Calculated properties

[r2SCAN-D4//ωB97X-D3(BJ)] gas-phase Cp protonolysis CpRh(CH2=CHCH=CH2) + CH3CH2OH → Rh(CH2CHCHCH2)(CH3CH2O) + CpH (remark: the same calculation in ωB97M-V missed its lab check on transition metals' reaction enthalpies): reaction enthalpy at 298 K = 156.5 kJ/mol
[transition-state theory on PBEsol with r2SCAN+rVV10's prefactor] a single Pt adatom at a B step (with a triangular microfacet) of Au(111) (remark: the same calculation in r2SCAN+rVV10 missed its lab check on barriers; the adatom is metastable, as it's lower once it enters or rearranges the surface): rate per path of hopping on the terrace (25 °C) = 1e+10 s⁻¹, rate per path of hopping on the terrace (100 °C) = 2.9e+10 s⁻¹
[HSE06 on r2SCAN geometries] amorphous Ga-Zn oxide (Ga:Zn = 1:1), O atom (bonded to 2 Ga and 2 Zn; to 2 Ga and 1 Zn without the defect; 3.90 Å from the defect) at an O vacancy (charge +2; the missing O was bonded to 2 Ga and 1 Zn; nearest metals Zn at 1.8 Å, Ga at 2.0 Å, Ga at 2.4 Å, Ga at 3.0 Å and Zn at 3.2 Å) (remark: such values missed their lab check; a learned potential made the glass): quadrupole coupling C_Q of ¹⁷O = 2.60 MHz
[DFT (r2SCAN)] non-crystalline In–Ga–Zn oxide with [In]:[Ga]:[Zn] = 1:3:6, O atom (bonded to 2 Ga and 1 Zn; 3.16 Å from the defect) at an O vacancy (charge 0; the missing O was bonded to 2 Ga and 1 Zn; nearest metals Ga at 1.0 Å, Ga at 2.0 Å, Zn at 2.4 Å, Zn at 3.1 Å and Zn at 3.6 Å) (remark: such values missed their lab check; a learned potential made the glass): quadrupole coupling C_Q of ¹⁷O = 5.16 MHz, field-gradient asymmetry η = 0.82
[r2SCAN on HSE06 geometries] alpha-Al2O3 in R-3c, C on Al's site next to Ca on Al's site, charge -3, spin 1/2, about C1 symmetry, nucleus: O with 3 Al at 1.75 to 1.83 Å, 2.4 Å from the atom with the most spin: quadrupole coupling eQVzz/h of ¹⁷O = 3.35 MHz, net spin on the atom (in its Voronoi cell) = 0.064 electrons
[r2SCAN+rVV10] rock salt-type AlN:Li,P (12.5% Li, 12.5% P, relative to all cations), cell and ions relaxed to zero stress, single Al36Li6P6N48 SQS cell: effective coordination number of Al = 5.7, mean bond length of Al = 2.005 Å, effective coordination number of P = 4.7, mean bond length of P = 1.779 Å, effective coordination number of Li = 5.6, mean bond length of Li = 2.092 Å
[harmonic transition-state theory on RPBE//rev-vdW-DF2] (CH3)3CNH2* dissociation to CH3C(CH2)(CH3)NH2* + H* on F/Mo(110) with 10.7 F atoms/nm², slab area 1.12 × 10⁻¹⁴ cm² per cell (remark: the layer rearranges into a higher form than its reference, and a lower one may exist; the layer has a lower arrangement that the search missed; may be too fast, as any rise to the separated fragments isn't counted): log10 of the forward rate constant in s⁻¹ (200 °C) = -1.8, log10 of the forward rate constant in s⁻¹ (300 °C) = 0.6, log10 of the forward rate constant in s⁻¹ (400 °C) = 2.3
[r2SCAN+rVV10] slab model of the monoclinic ZrO2 (011) surface (P21/c, free-standing, 8 cation layers), surface substitution 3 O → 2 N, coverage 1 per 38 Å² on each side (remark: not checked against measurements; the k-mesh can miss a band edge): electron affinity (from the bulk band edge, mean of both faces) = 1.18 eV